Computed values

| Crystal | Space group | System | Theory | Strain along the (0001) plane normal [%] |
|---|---|---|---|---|
| ordered Ga0.75Al0.25Te0.25Se0.75 | P3m1 | (0001) in-plane biaxial strain of +1% | HSE06+D3 | -0.501 |
| Y6WS12 | R-3 | (0001) in-plane biaxial strain of -0.8% | HSE06 hybrid DFT | 0.835 |
| Sc3TeS2 | P-3m1 | (0001) in-plane biaxial strain of -1.5% | r2SCAN+D3(BJ) | 1.096 |